{"compound": "corundum-type Tl₂O₃", "method": "DFT-PBEsol", "theoretical band gap [eV]": 0.00, "measured": "Tl2O3 (avicennite, Ia-3): band gap 1.6 eV"}
{"compound": "Pd₃Nb₂Se₈", "space_group": "No. 55", "method": "HSE06@PBE", "theoretical band gap [eV]": 0.95}
{"compound": "Ti3PtSi4", "space_group": "Pm", "system": "+1.5% uniaxial strain along [010], other dimensions held", "method": "DFT-PBE", "theoretical band gap [eV]": 0.00}
{"compound": "TlAlO₂", "space_group": "No. 227", "method": "DFT-PBE", "theoretical band gap [eV]": 2.19}
{"compound": "2H-GaAs", "method": "GW (G₀W₀@PBE)", "theoretical band gap [eV]": 0.96, "measured": "GaAs (phase not stated): band gap 1.43 eV (near room temperature)"}
{"compound": "SnGe6Pb", "space_group": "Pm", "system": "+1% biaxial strain in the (100) plane", "method": "DFT-PBE", "theoretical band gap [eV]": 0.00}
{"compound": "SrZnSn2O6", "space_group": "P4/mmm", "method": "HSE06@PBE", "theoretical band gap [eV]": 1.73}
{"compound": "TiO₂", "space_group": "No. 62", "method": "HSEsol", "theoretical band gap [eV]": 4.66, "measured": "TiO2 (anatase, I41/amd): band gap 3.2 eV (bulk value)"}
{"compound": "W₂O₃Se₃", "space_group": "No. 35", "system": "at 2 GPa", "method": "HSEsol", "theoretical band gap [eV]": 0.00}
{"compound": "Ge₅HfN₈", "space_group": "No. 82", "method": "DFT-PBEsol", "theoretical band gap [eV]": 1.11}
{"compound": "α-AlF₃", "space_group": "No. 167", "method": "HSE06@PBE", "theoretical band gap [eV]": 9.92, "measured": "band gap 11.0 eV (approximate value)"}
{"compound": "NaBaHfBiO₆", "space_group": "No. 216", "system": "-2.25% uniaxial strain along [110]", "method": "HSE06@PBE", "theoretical band gap [eV]": 3.28}